Calculated properties

According to r2SCAN on HSE06 geometries, the Cr_B defect in BN in F-43m, no. 216 (charge 0, spin 3/2, about C2v symmetry, nucleus: B with 4 N at 1.49 to 1.58 Å, 2.64 Å from the atom with the most spin, mean of 2 alike) (remark: in a test radical the isotropic part was over 25% off the all-electron value) has an a_iso(¹¹B) of 2.59 MHz and a ¹¹B anisotropic hyperfine constant b (A∥ = a + 2b) of 1.20 MHz.
At the r2SCAN+rVV10//rev-vdW-DF2 level, the reaction Rh(EtCp)(cod)* + O* → Rh(cyclo[C(CHCH3)CHCHCHCH])(cod)* + OH* on Rh(211) (cod: 1,5-cyclooctadiene) (remark: the same calculation in rev-vdW-DF2 missed its lab check; an adsorbate's ring lies on the surface, and has nearly left its metal; the barrier may be far too high, as the path may not begin at the reactant's lowest pose; the slab's lower magnetic state isn't used) shows a reaction barrier referenced to the separately adsorbed reactants of 1.42 eV.
According to binary-encounter-Bethe (BEB) theory on G0W0 levels//ωB97X-D3(BJ), gaseous Se(SH) (name: (sulfanyl)selenium) (remark: this method missed its lab check) has a σ_max (total electron-impact ionization) of 8.83 Å².
According to harmonic transition-state theory on r2SCAN+rVV10//rev-vdW-DF2, the reaction Ru(CH2CHCHCH2)(PhEt)* → Ru(CH2CHCHCH)(PhEt)* + H* on Ru(0001) precovered with 5.0 O per nm² (1.59 nm² cell, PhEt: ethylbenzene) (remark: the same calculation in rev-vdW-DF2 missed its lab check on clean surfaces' barriers; may be too fast, as any rise to the separated fragments isn't counted) has a log10 of the reactive sticking coefficient at 300 °C, neglecting site blocking by the layer of 0.0.